With HSE06, we obtain for Mg2NiGa3 (Pmm2) (remark: doubtful: the k-mesh, or the interpolation on it, may be too coarse) an average DOS within approximately ±0.2 eV of the Fermi level of 0.304 states/eV per atom. Calculations on Ba₃Pd₃Zn₃GaSi₂ (Cm) with MACE-MPA-0 (machine-learned potential) yield a formation energy per atom of -0.49 eV atom⁻¹. With PBEsol, we obtain for Sr2GeSe3 (P-3m1) a bulk modulus B of 51 GPa. With r²SCAN, we obtain for VRu2 (Immm) (on the lattice of VNi2) a ⟨d_NN⟩ of 2.488 Å and an average of the 12 shortest interatomic distances from the Ru site of 2.505 Å. Calculations on Cr2Mn3Al (P4/mmm) (at 10 GPa) with r²SCAN yield a minimum optical phonon frequency ω_min at the Γ point (imaginary modes negative) of 144.9 cm^-1. Calculations on AuAlS2 (C2/c) with PBEsol yield an aggregate shear-wave velocity V_S of 2.420 km s⁻¹ and a Debye temperature from elastic constants of 304.0 K. Calculations on RbAg₂YCl₆ (R3̄) (in the unit cell of KAg₂YCl₆) with GW (G0W0 from HSE06) yield a calculated minimum vertical band gap of 5.976 eV. With AM05, we obtain for ZrRuZn₂ (P4/mmm) a formation energy per atom of -0.23 eV atom⁻¹.